| Formula | Symmetry | Functional | Average volume per atom [Å3/atom] |
|---|---|---|---|
| GeRu2Si | P2_1, monoclinic | DFT-r2SCAN | 13.7 |